Compound	Functional	Valence band step from Bi2Te3 to PbCl2 [eV]	Conduction band step from Bi2Te3 to PbCl2 [eV]
PbCl2(001)/Bi2Te3(0001) heterointerface	r2SCAN+rVV10 with HSE06 band edges	-1.88	2.18